Within LAK on r2SCAN geometries, an O atom (bonded to 3 In and 1 Zn; 2.61 Å from the defect) at an O vacancy holding one H (charge +1; as H on metal; the missing O was bonded to 2 In and 1 Ga; nearest metals Ga at 1.9 Å, In at 2.3 Å, In at 2.6 Å, Zn at 2.8 Å and In at 3.1 Å) in amorphous InGaZnO4 quenched at 270 K/ps (remark: such values missed their lab check; a learned potential made the glass; the sign means little, as η is near 1) is found to have a C_Q(¹⁷O) of -2.51 MHz.
Within r2SCAN meta-GGA, an O atom (bonded to 3 In and 1 Zn; 3.23 Å from the defect) at an O vacancy holding one H (charge -1; as H on metal; the missing O was bonded to 3 In; nearest metals In at 1.5 Å, In at 2.2 Å, Ga at 2.5 Å, In at 2.7 Å and In at 3.5 Å) in amorphous In-Ga-Zn-O (In:Ga:Zn = 3:1:2) (remark: such values missed their lab check; a learned potential made the glass; it may ionize in a larger cell; metals trap two of the electrons, and in HSE06 such forms are almost never as stable as charge +1; includes a lasting rearrangement of the glass) is found to have a C_Q(¹⁷O) of 2.42 MHz and an EFG asymmetry parameter η of 0.81.
An O atom (bonded to 2 In and 1 Ga; to 3 In and 1 Ga without the defect; 2.85 Å from the defect) at interstitial H (charge -1; as a hydroxyl; nearest metals Ga at 2.5 Å, In at 2.6 Å, In at 2.8 Å, In at 2.9 Å and In at 3.0 Å) in a-In-Ga-O (cation ratio In:Ga = 1:1) was studied in HSE06 on r2SCAN geometries (remark: such values missed their lab check; a learned potential made the glass; metals trap two of the electrons, and in HSE06 such forms are almost never as stable as charge +1; includes a lasting rearrangement of the glass), where its C_Q(¹⁷O) equals 5.77 MHz.